DFT results

DFT-LDA gives cubic perovskite CsPbF₃ (+1% isotropic strain within the (001) plane) a lowest optical phonon at the zone centre (negative if imaginary) of -76.15 cm⁻¹.

GFN1-xTB (tight binding) gives SiGe in P6₃mc (lattice parameters set to SiSn values) an elastic constant C44 of 24.31 GPa, a Poisson's ratio (Hill average) of 0.313, a longitudinal speed of sound in a polycrystal of 5.655 km/s, a transverse speed of sound in a polycrystal of 2.950 km/s and an elastic Debye temperature of 325.5 K.

DFT-LDA gives InGaAlSb3 in Imm2 a computed smallest direct gap of 0.257 eV.

DFT (PBEsol) predicts that Li3Cu3PAs in P3m1 (+1% uniaxial strain along [1-100]) has a density of states within about 0.2 eV of the Fermi level of 0.062 states/eV per atom, an energy relative to the unstrained cell of -0.110 meV/atom and a uniaxial stress, positive in tension of 0.028 GPa.